DFT results

Task: estimate the HSE06+BSE result for RaSr2Se3 [P-3m1] (-1% biaxial strain in the (11-20) plane).
Answer: refractive index n at 589 nm with electron-hole interaction 2.571

Q: What does revTPSS give for MgScIrCu [F-43m]?
A: The electronic DOS in a window of about ±0.2 eV centered on the Fermi energy is 0.538 states/eV per atom and the Fermi-surface average of v_F is 5.014 10⁵ m/s.

Q: What does r2SCAN give for In2NP [P3m1]?
A: The volume is 20 Å^3/atom.

Q: What does optB88-vdW give for GeSi3Ti2 [C2] (remark: doubtful: it includes the strain energy of another functional's geometry)?
A: The formation energy from the elements is -0.4 eV per atom.

Q: What does PBEsol give for CNbZr2 [Cmcm] ((010) biaxial strain, ε = +3%)?
A: The maximum first-shell bond length around carbon is 2.662 Å and the out-of-plane strain normal to (010) is -2.228 %.

Q: What does LDA give for AgCuIn2S2Se2 [P1] (remark: doubtful: the gap is so narrow that the bands may be crossed or inverted)?
A: The calculated minimum vertical band gap is 0.035 eV.

Q: What does r2SCAN give for Al3Hf3PtSi2 [P-62m]?
A: The volume is 17 Å^3/atom.

Q: What does PET-OMat-S (machine-learned potential) give for BeS4Zn3 [P-43m]?
A: The G_H is 39.40 GPa, the VRH-averaged elastic modulus E is 100.4 GPa, the second-order elastic constant C11 is 108.7 GPa, the second-order elastic constant C12 is 56.89 GPa, the second-order elastic constant C44 is 52.19 GPa and the Poisson's ratio ν_H in the Hill approximation is 0.274.

Task: estimate the vdW-DF-cx result for As4Se3 [R-3m].
Answer: G_H 30.81 GPa, VRH-averaged elastic modulus E 77.33 GPa, second-order elastic constant C11 115.5 GPa, second-order elastic constant C12 36.43 GPa, second-order elastic constant C13 36.62 GPa and second-order elastic constant C33 54.78 GPa

Task: estimate the r2SCAN result for F6NiTl [R-3].
Answer: lowest zone-centre optic mode frequency (negative when imaginary) -702.4 1/cm

Q: What does PET-OMat-S (machine-learned potential) give for Ag2InSb [R-3m] (remark: doubtful: it relaxed to a cell whose proportions differ from the given one's by over 8%)?
A: The lowest zone-centre optic mode frequency (negative when imaginary) is 38.19 1/cm.

Task: estimate the PBEsol result for Cu2HgS4Si [Pc] (+4.5% [001]/[010] shear strain).
Answer: lowest zone-centre optic mode frequency (negative when imaginary) 37.74 1/cm

Q: What does PBEsol give for Ti2CO [P-3m1]?
A: The electronic DOS in a window of about ±0.4 eV centered on the Fermi energy is 0.480 states/eV per atom, the G_H is 127.1 GPa, the VRH-averaged elastic modulus E is 323.0 GPa, the second-order elastic constant C11 is 387.0 GPa, the second-order elastic constant C12 is 134.1 GPa and the second-order elastic constant C13 is 172.9 GPa.

Q: What does PBEsol give for F4InLu [C2/c]?
A: The volume is 18 Å^3/atom.

Task: estimate the PBEsol+SOC result for CY3 [Immm].
Answer: electronic DOS in a window of about ±0.2 eV centered on the Fermi energy 1.314 states/eV per atom

Q: What does WC give for CGe5Si2 [P3m1] (uniaxial strain ε = +1.5% along [11-20])?
A: The calculated band gap is 0.0 eV.

Task: estimate the MS1 result for Br6PRb [C2/m] ((001) biaxial strain, ε = +1.5%).
Answer: energy difference ΔE with respect to the unstrained lattice 0.239 meV/atom and average in-plane stress (tensile positive) 0.118 GPa

Task: estimate the HISS result for Li2AgZn [P4/mmm] (at 6 GPa) (remark: without LO-TO splitting).
Answer: top zone-centre optical mode 434 1/cm

Task: estimate the HSE06 result for Ag2Au [I4/mmm] ((001) biaxial strain, ε = +2%).
Answer: calculated band gap 0.0 eV

Task: estimate the r2SCAN result for Ga5N2P2Sb [R3m].
Answer: lattice constant a 3.671 Å, unit cell dimension c 46.35 Å, mass density 5.160 g/cm³ and mean nearest-neighbor separation 2.154 Å

Task: estimate the LDA result for Br3ClRb4 [Pm-3m].
Answer: calculated band gap 3.9 eV

Task: estimate the PBEsol result for Mg2PRu2 [P4/mbm].
Answer: formation energy from the elements -0.4 eV per atom

Q: What does r2SCAN give for NiV [P2/m]?
A: The mass density is 7.846 g/cm³, the mean nearest-neighbor separation is 2.494 Å, the lattice constant a is 4.490 Å, the cell length b is 2.494 Å, the unit cell dimension c is 6.347 Å and the lattice angle β of the conventional cell is 101.7 degrees.

Q: What does r2SCAN give for BrHgI3Ti2 [Cm]?
A: The ω_max(Γ) of the simulation cell is 282.7 1/cm and the energy of mixing ΔE_mix (reference states: Ti2HgBr4 and Ti2HgI4, both in space group C2/m) is 9.631 meV/atom.